ordered Ga0.5Al0.5Sb (space group P-4m2, no. 115), Mo interstitial defect, an ordered alloy / DD-RSH-CAM / d_min(Mo–Ga), q = +2: 2.71 Å / d_min(Mo–Al), q = +1: 2.69 Å / d_min(Mo–Ga), q = 0: 2.63 Å